| formula | system | functional | remark | result |
|---|---|---|---|---|
| clean Si(001) (2×1) with two atomic layers of Ge on top | reaction SiHCl3(g) → SiHCl2* + Cl* (dissociative adsorption; the two halves go to the two atoms of one dimer) at whichever two nearby dimer atoms give the lowest path (bare Ge and bare Ge), surface supercell of 2.36 nm² | r2SCAN+rVV10 | - | change in activation energy on including ZPE, with the adsorbed state as the initial state -0.02 eV; ZPE(TS) − ZPE(separated reactants) -0.01 eV; zero-point energy correction to the adsorption energy before reaction 0.01 eV; zero-point energy correction to the reaction energy from the separated reactants to the product 0.01 eV |
| aqueous scission of the indium–oxygen bond in In(OH)2(H2O)-OIn(OH)2(H2O) (a molecular model for In2O3) by HF in the presence of H3O⁺ | route starting with metal binding of the new group, in 1 M pre-associated etchant with 3 extra explicit solvent waters | PBE0-D3(BJ)/SMD//B3LYP-D4 | this method missed its lab check; includes the metal's uptake of water; the metal may hold too few waters; forms with a further bridge, which can be much lower, were left out | G_rel of the reactant complex (RC) at 25 °C, with the infinitely separated reactants set to zero -116.1 kJ mol⁻¹; Gibbs free energy change at 25 °C from the separated reactants to transition state 1 (In-F bond-forming step) -74.4 kJ mol⁻¹; Gibbs free energy change from the separated reactants to the bond-intact intermediate bearing a new non-water ligand on the metal center at 25 °C -117.1 kJ mol⁻¹; ΔG‡ of the second TS (In–O scission with H transfer, 25 °C) measured from the separated reactants -65.9 kJ mol⁻¹; relative Gibbs energy of the post-reaction complex (25 °C, separated reactants as zero) -83.9 kJ mol⁻¹ |
| HfBr4/monoclinic WO3(001) adsorption system, bare surface | adsorbed without dissociation, 0.92/nm² | r2SCAN+rVV10 | - | Bader net charge on the adsorbed molecule or its fragments 0.14 e; vacuum level shift upon adsorption 0.33 eV |
| amorphous La2Si2O7 | reaction La-O + HF → La-F + H-O of one molecule with one La-O bond, at one 2.51 Å bond picked as typical, with the attacked La bonded to 7 O, and the leaving O to 1 Si and 2 La at angles of 97° and 136° to the bond, in the product | r2SCAN+rVV10 | a learned potential made the glass; other bonds change too; the molecule falls apart with no barrier | Bader charge on the attacked La atom 2.23 e; Bader charge of the leaving oxygen -1.52 e; QTAIM charge of the molecule's F atom -0.79 e; net Bader charge on the transferring H 0.69 e |